Simulation summary

| crystal | space group | theory | result |
|---|---|---|---|
| TmNiGe2 | Cmcm | r2SCAN | volume 17 Å³/atom |
| ZrTiAl | Cmcm | r2SCAN | states at the Fermi level per eV per atom of its element (Zr 4d) 0.65; states at the Fermi level per eV per atom of its element (Ti 3d) 0.91; states at the Fermi level per eV per atom of its element (Al 3p) 0.13 |
| Rb6AlP3 | P2_1/m | r2SCAN+rVV10 shifted to the HSE06 gap | refractive index at long wavelengths 2.39; electronic permittivity 5.73; refractive index at 589 nm 2.89; birefringence at long wavelengths 0.247; birefringence at 589 nm 0.557; onset of direct absorption at 1 per μm 1.74 eV |
| Na3Rh3TiS8 | R-3m | r2SCAN | field gradient Vzz (Ti) 0.83 ×10²¹ V/m²; field gradient's asymmetry (Ti) 0.00; quadrupole coupling size (Ti) 4.93 MHz; highest NQR line (Ti) 1.06 MHz |
| CoAu2Sn4 | C2/m | r2SCAN | elastic constant (C44) 49.9 GPa; elastic constant (C55) 37.7 GPa; elastic constant (C66) 34.0 GPa; elastic constant (C15) -13.7 GPa; elastic constant (C25) 13.6 GPa; elastic constant (C35) 15.1 GPa |
| V5W5Si6 | Amm2 | r2SCAN | plasma frequency 1.86 eV; rms Fermi velocity 1.61 ×10⁵ m/s; resistivity times mean free path 26.5 ×10⁻¹⁶ Ω m²; lowest plasma frequency 1.65 eV; highest plasma frequency 2.11 eV; resistivity times mean free path along best axis 22.2 ×10⁻¹⁶ Ω m² |
| SrBi2Te4 | Cmcm | r2SCAN+rVV10 | electron mass (along a) 0.11 m_e; electron mass (along b) 0.25 m_e; electron mass (along c) 0.45 m_e |
| SrLaAgSe3 | Pnma | r2SCAN+rVV10 | volume 27 Å³/atom |